Task: estimate the HISS result for the (101) surface of MgZrN<sub>2</sub> [I4<sub>1</sub>/amd, #141] (12.0 Å film).
Answer: electron affinity 2.40 eV

Q: What does r2SCAN+D4 give for a freestanding sheet of GaTeSiAs [P3m1, #156] (3 layers) (remark: doubtful)?
A: The electron affinity is 4.89 eV.

Task: estimate the PBEsol result for a neutral O vacancy (site 5 of 5) in a sheet of B2S2O9 (52-atom cell) (remark: doubtful).
Answer: electron affinity 2.77 eV

Q: What does r2SCAN give for the (10-10) surface of HfPo [P6<sub>3</sub>/mmc, #194] (6.4 Å film)?
A: The electron affinity is 3.59 eV.

Task: estimate the PBEsol result for the (11-20) surface of In<sub>2</sub>AlNAs<sub>2</sub> [P3m1, #156] (3.9 Å film).
Answer: electron affinity 3.81 eV

Q: What does WC give for the (11-20) surface of BaVAsO<sub>6</sub> [P312, #149] (10.0 Å film)?
A: The electron affinity is 4.96 eV.

Q: What does HSE06 give for the (100) surface of Li<sub>4</sub>CuNBr<sub>2</sub> [Immm, #71] (9.1 Å film)?
A: The electron affinity is 2.90 eV.

Q: What does r2SCAN give for a Li1 Na1 Se2 Zn1(010) slab [No. 12] (8.1 Å film)?
A: The electron affinity is 2.70 eV.

Q: What does r2SCAN give for the (010) surface of SrMgZn<sub>2</sub>F<sub>8</sub> [Cmmm, #65] (10.6 Å film)?
A: The electron affinity is 2.61 eV.

Q: What does r2SCAN+D3(BJ) give for a freestanding sheet of ordered MoS<sub>1.2</sub>Se<sub>0.8</sub> [Cm, #8] (1 layer)?
A: The electron affinity is 4.18 eV.

Task: estimate the r2SCAN result for the (110) surface of ordered MgSe<sub>0.5</sub>Te<sub>0.5</sub> [I-42d, #122] (17.5 Å film).
Answer: electron affinity 3.09 eV

Q: What does r2SCAN give for a slab cut parallel to the (110) plane of BaInTaO<sub>5</sub> (about 11 Å thick (on the ordered crystal's own axes), with Pb for the outermost Ba)?
A: The electron affinity is 3.36 eV.

Task: estimate the HSE06 result for the (100) surface of GaAlSb2 [Pmn21] (17.3 Å film).
Answer: electron affinity 3.73 eV

Q: What does LDA give for a freestanding sheet of aluminum chloride?
A: The electron affinity is 2.65 eV.

Task: estimate the LDA result for the (10-10) surface of Ga<sub>3</sub>As<sub>2</sub>Sb [P31m, #157] (12.3 Å film).
Answer: electron affinity 4.26 eV

Q: What does HISS give for the point defect S<sub>I</sub> in a sheet of cadmium iodide (1 in 24) (remark: doubtful)?
A: The electron affinity is 5.64 eV.